rev-vdW-DF2 predicts that the band of the antisymmetric Si-O stretch of O bonded to two Si (one mode per cell) at the reacting site after the step O-H* + SiPh(OMe)3 → O-SiPh(OMe)2* + MeOH on α-cristobalite SiO2(101) surface with 4.9 single silanol groups per nm² (cell area 1.6 nm²) (remark: such values missed their lab check in r2SCAN+rVV10; the product may have lower forms) has a harmonic frequency ω of 1123 cm⁻¹. PBEsol gives the band of the symmetric Si-H stretch of SiH2 bonded to two Si (one mode per cell) at the reacting site after the step Si2H6(g) → Si2H5* + H* (at an adatom and the nearest rest atom (bare Si and bare Si)) on clean Si(111)-2×2 with adatoms (1.5 nm² cell) (remark: the product may have lower forms) a harmonic frequency ω of 2102 cm⁻¹.